Computed values

According to DFT (r2SCAN), the rhombohedral CdGa2SnO6 (0001) surface (R3) (remark: may be polar) has a surface energy γ of 1.4 J/m².
At the r²SCAN+rVV10 level, rhombohedral Ra3Lu4O9 (R-3) shows a calculated electronic band gap of 3.5 eV.